{"formula": "Si(110) with one H bonded to every outermost Si atom", "case": "etch step OH(g) → OH (on the site's own Si and its neighbour Si), with the surface's Si-Si parted (the first reaction of OH• near the Si-Si back bond of (*Si)(*SiH)2Si(OH)), lateral cell area of 1.25 nm²", "xc": "RPBE//r2SCAN+rVV10", "remark": "r2SCAN+rVV10 missed its lab check on barriers; a barrierless path may exist; a lower path may exist; another bond may react more easily; semilocal DFT tends to lower or remove radicals' barriers", "activation barrier (from the start of the path) [eV]": 0.22, "transition-state energy (relative to the separated reactants) [eV]": -1.41, "reverse barrier [eV]": 0.13}
{"formula": "gas-phase oxidative addition Rh(EtCp)(CO) + CH3OH → RhH(CH3O)(EtCp)(CO)", "xc": "r2SCAN-D4//ωB97X-D3(BJ)", "remark": "the same calculation in ωB97M-V missed its lab check on activation energies", "activation enthalpy at 298 K (from separated reactants, singlet path) [kJ/mol]": -28.1}
{"formula": "amorphous InGaZnO4 of low density (5.53 g/cm³)", "case": "Zn atom (bonded to 4 O; 3.84 Å from the defect) at interstitial H (charge +1; as a hydroxyl; nearest metals Zn at 2.4 Å, Ga at 2.7 Å, Zn at 2.8 Å, Ga at 2.8 Å and Zn at 2.9 Å)", "xc": "r2SCAN", "remark": "not checked against measurements; a learned potential made the glass; without the cell's charged background, about 0.2 eV higher per unit of positive charge; with the core hole its sign may differ", "initial-state Zn 1s binding-energy shift (relative to its element's mean in the defect-free film) [eV]": 0.40, "initial-state Zn 1s binding-energy shift (relative to the same atom without the defect) [eV]": -0.04}
{"formula": "Ti2AlC", "sg": "P63/mmc", "case": "MAX-phase structure, in shear on (10-10) along [-12-10], other stresses relaxed", "xc": "r2SCAN", "remark": "this method missed its lab check", "ideal shear strength (first peak of the true stress) [GPa]": 19.8, "ratio of the ideal strength to the shear modulus": 0.153}